Calculated properties

crystal; system; theory; remark; quadrupole coupling C_Q of ⁶⁷Zn [MHz]; field-gradient asymmetry η
amorphous In-Ga-Zn oxide (In:Ga:Zn = 5:1:6); "Zn atom (bonded to 4 O; 2.48 Å from the defect) at interstitial H (charge -1; as a hydroxyl; nearest metals Zn at 2.4 Å, Zn at 2.5 Å, Zn at 2.5 Å, Ga at 2.7 Å and In at 2.8 Å)"; r²SCAN; "such values missed their lab check; a learned potential made the glass; it may ionize in a larger cell; metals trap two of the electrons, and in HSE06 such forms are almost never as stable as charge +1; includes a lasting rearrangement of the glass"; 25.7; 0.39